Computed values

Task: estimate the GGA-PBEsol result for PtAgBi6 in R-3, rhombohedral (remark: without LO-TO splitting).
Answer: top zone-centre optical mode 137 cm-1

Q: What does HSE give for Ti6In2N(111) in Fm-3m, cubic (9.5 Å film)?
A: The calculated band gap Eg is 0.0 eV.